Simulation summary

Crystal; Space group; Case; Method; Remark; Zr 3d BE shift vs. pristine crystal [eV]
monoclinic ZrO2; P21/c; interstitial Zr, charge +4, atom: Zr with 7 O at 1.98 to 2.47 Å and 1 Zr at 2.69 Å, part of the defect; HSE06 ΔSCF on r²SCAN geometries; such values missed their lab check, which had only other elements; 0.45